K<sub>2</sub>MnPo<sub>2</sub> in Ibam, No. 72 by r2SCAN+rVV10 shifted to the HSE06 gap -> refractive index at long wavelengths 2.31, electronic permittivity 5.36, refractive index at 589 nm 2.58, birefringence at long wavelengths 0.113, birefringence at 589 nm 0.163, onset of direct absorption at 1 per μm 2.48 eV